Computed values

r2SCAN meta-GGA predicts that Ca2 O16 Zr7 (space group P1) has a modulus of elasticity in shear of 80 GPa and an E-modulus of 211 GPa.
DFT (PBEsol) gives Re1 Ti2 W1 (space group Fm-3m) a modulus of elasticity in shear of 49 GPa and an E-modulus of 138 GPa.
r2SCAN meta-GGA gives Al2 Ga1 Ni2 (space group P-3m1) a modulus of elasticity in shear of 94 GPa and an E-modulus of 232 GPa.
r2SCAN meta-GGA gives Cu1 Ga1 S1 Te1 (space group Cc) a modulus of elasticity in shear of 33 GPa and an E-modulus of 85 GPa.
r2SCAN meta-GGA gives Ba2 H3 I1 (space group P-3m1) a modulus of elasticity in shear of 17 GPa and an E-modulus of 42 GPa.
r2SCAN meta-GGA predicts that Co1 O2 (space group Pbcn) has a modulus of elasticity in shear of 156 GPa and an E-modulus of 390 GPa.
r²SCAN+U gives Ca1 Ge1 N2 (space group P212121) a modulus of elasticity in shear of 66 GPa and an E-modulus of 165 GPa.
r2SCAN meta-GGA gives Be4 Hf1 N4 (space group I4/m) a modulus of elasticity in shear of 148 GPa and an E-modulus of 368 GPa.
r²SCAN+rVV10 predicts that Al1 As1 S1 (space group P213) has a modulus of elasticity in shear of 61 GPa and an E-modulus of 148 GPa.
r²SCAN+rVV10 gives Cs2 I1 In2 Sb2 (space group Immm) a modulus of elasticity in shear of 5 GPa and an E-modulus of 14 GPa.
r2SCAN meta-GGA gives In2PS (space group P4/mmm) a modulus of elasticity in shear of 45 GPa and an E-modulus of 113 GPa.
r²SCAN+rVV10 gives hR6-CaSi2 a modulus of elasticity in shear of 45 GPa and an E-modulus of 110 GPa.
r2SCAN meta-GGA gives Ba1 Ge2 Ni2 (space group I4/mmm) a modulus of elasticity in shear of 18 GPa and an E-modulus of 49 GPa.
r2SCAN meta-GGA gives Ca2 Ge3 O8 (space group R-3m) a modulus of elasticity in shear of 72 GPa and an E-modulus of 187 GPa.
r2SCAN meta-GGA predicts that C2 Ti1 W1 (space group P63/mmc) has a modulus of elasticity in shear of 233 GPa and an E-modulus of 566 GPa.
r²SCAN+U predicts that Na6 Ni1 O4 (space group Cc) has a modulus of elasticity in shear of 20 GPa and an E-modulus of 55 GPa.
r²SCAN+rVV10 predicts that Ag1 Li15 Mg9 Pd11 Sn12 (space group P3m1) has a modulus of elasticity in shear of 38 GPa and an E-modulus of 97 GPa.
r2SCAN meta-GGA gives Bi1 O3 Rb1 (space group R-3) a modulus of elasticity in shear of 25 GPa and an E-modulus of 66 GPa.
r2SCAN meta-GGA predicts that Ga1 Lu1 Mg1 O4 (space group R3m) has a modulus of elasticity in shear of 73 GPa and an E-modulus of 191 GPa.
r²SCAN+rVV10 predicts that TlNbO2F2 (space group Cm) has a modulus of elasticity in shear of 22.7 GPa and an E-modulus of 57.7 GPa.
r2SCAN meta-GGA gives Fe2 Mn1 (space group Fd-3m) a modulus of elasticity in shear of 74 GPa and an E-modulus of 184 GPa.
r2SCAN meta-GGA gives B4 Hf1 Sc1 (space group P6/mmm) a modulus of elasticity in shear of 231 GPa and an E-modulus of 515 GPa.
DFT (PBEsol) gives Cu1 La1 Ni2 Zn2 (space group Cmmm) a modulus of elasticity in shear of 44 GPa and an E-modulus of 117 GPa.
r²SCAN+rVV10 predicts that NaLiPdH6 (space group F-43m) has a modulus of elasticity in shear of 20 GPa and an E-modulus of 50 GPa.